Computed values

formula; space group; method; remark; enthalpy of mixing ΔH_mix from the P2/m end members Na₂ScSbSe₄ and Na₂ScSbS₄ [meV atom⁻¹]
ScNa₂SbSe₃S; Pm, No. 6; HSE06; doubtful: it includes the strain energy of another functional's geometry; 3.176